{"compound": "As1 B1 Si2", "space_group": "I-42d", "method": "DFT (r2SCAN)", "shear modulus (Hill average) [GPa]": 95.89, "Young's modulus (Hill average) [GPa]": 224.7, "elastic constant C11 [GPa]": 214.0, "elastic constant C12 [GPa]": 63.89, "elastic constant C13 [GPa]": 65.35}
{"compound": "HfMoGa", "space_group": "I4mm", "method": "PBEsol+DMFT", "largest lasting moment of a d shell in the paramagnet [μB]": 0.234, "largest instantaneous moment of a d shell [μB]": 1.770, "mass enhancement of the quasiparticles": 1.120}
{"compound": "Cu1 Ga1 Hg2 S1 Se1 Te2", "space_group": "P1", "method": "DFT-PBEsol", "transverse speed of sound in a polycrystal [km/s]": 1.673, "elastic Debye temperature [K]": 187.3}
{"compound": "I2 K2 Li1 O1 Rb1", "space_group": "I4mm", "method": "hybrid DFT (HSE06)", "formation energy [eV per atom]": -1.43}
{"compound": "Bi1 Na1 Se1 Te1", "space_group": "R3m", "method": "hybrid DFT (HSE06)", "calculated smallest direct gap [eV]": 2.022}
{"compound": "S1 Sc2 Se1 Te1", "space_group": "P2/m", "method": "optB86b-vdW", "remark": "doubtful: it includes the strain energy of another functional's geometry", "formation energy [eV per atom]": -1.64}
{"compound": "Cs2KAlCl6", "space_group": "Fm-3m", "method": "DFT-PBEsol", "Poisson's ratio (Hill average)": 0.297, "longitudinal speed of sound in a polycrystal [km/s]": 3.330, "transverse speed of sound in a polycrystal [km/s]": 1.790, "elastic Debye temperature [K]": 192.8}
{"compound": "CsRbH2S2", "space_group": "Pm", "system": "+1.5% biaxial strain in the (100) plane, other dimensions held", "method": "DFT-PBEsol", "lowest optical phonon at the zone centre (negative if imaginary) [cm⁻¹]": 24.01}
{"compound": "Ag1 Cs1 O2", "space_group": "Pmmm", "method": "N12", "remark": "doubtful", "mean electronic relative permittivity": 5.548, "long-wavelength refractive index (mean over directions)": 2.355}
{"compound": "Cd1 Mg1 Te7 Zn5", "space_group": "Cm", "method": "DFT-PBEsol", "volume [Å³ per atom]": 29.5}
{"compound": "Al1 C1 Nb1 Ti1", "space_group": "P-6m2", "method": "PBEsol+DMFT", "largest lasting moment of a d shell in the paramagnet [μB]": 0.050, "largest instantaneous moment of a d shell [μB]": 1.695, "mass enhancement of the quasiparticles": 1.094}
{"compound": "Mg2PdH4", "space_group": "I4/mmm", "method": "PET-MAD-S 1.6 (machine-learned potential)", "remark": "without LO-TO splitting", "highest zone-center phonon [cm⁻¹]": 2075}
{"compound": "Al1 Cu1 Ni1 Zr1", "space_group": "F-43m", "system": "+0.75% equibiaxial strain in (001)", "method": "TPSS", "volume [Å³ per atom]": 14.5}
{"compound": "Li3 O4 U1", "space_group": "I4/mmm", "system": "ε_[100] = +1%, uniaxial", "method": "HISS", "largest spin moment on one atom [μB]": 0.807, "energy relative to the unstrained cell [meV/atom]": 0.659, "uniaxial stress, positive in tension [GPa]": 1.989}
{"compound": "In3 Sc1 Se6", "space_group": "R3m", "method": "r²SCAN+D3(BJ)", "remark": "without LO-TO splitting", "highest zone-center phonon [cm⁻¹]": 279}
{"compound": "Cu1 Mo2 Ru1", "space_group": "Fm-3m", "method": "BEEF-vdW", "formation energy [eV per atom]": 0.42}